Task: estimate the DFT-PBE result for As_Sb in zinc-blende indium antimonide in F4̄3m, cubic (sublattice concentration 1/16).
Answer: lattice constant a 6.611 Å, mean distance from the doped site to its 4 nearest neighbours 2.723 Å and change in volume per atom -1.286 %

Task: estimate the optB88-vdW result for CsK₃Li₂La₂Cl₁₂ in P4̄m2, tetragonal (remark: doubtful).
Answer: mean electron effective mass 5.19 m_e